[r2SCAN meta-GGA] W2C (tungsten carbide) (P-31m), vacancy-assisted Cd migration, replacing tungsten, with a tungsten-site vacancy as its partner (remark: this method missed its lab check): extrinsic diffusion activation energy (fixed vacancy concentration) = 2.89 eV
[RPBE on r2SCAN geometries] Ti2CN (I41/amd), Mg migration by the vacancy mechanism, an ordered alloy, on Ti's site, paired with a vacancy of Ti (remark: the same calculation in r2SCAN missed its lab check): extrinsic diffusion activation energy (fixed vacancy concentration) = 4.13 eV
[optB86b-vdW on r2SCAN geometries] Sc-Al compound ScAl (Pm-3m), vacancy-assisted vanadium migration, replacing scandium, with a scandium-site vacancy as its partner (remark: the same calculation in r2SCAN missed its lab check; the whole cell distorts, so it may depend on the cell's size; an upper bound): extrinsic diffusion activation energy (fixed vacancy concentration) = 1.32 eV
[r2SCAN meta-GGA] Pt-Al compound PtAl2 (Fm-3m), vacancy-assisted Fe migration, replacing aluminum, with an aluminum-site vacancy as its partner (remark: this method missed its lab check): extrinsic diffusion activation energy (fixed vacancy concentration) = 1.00 eV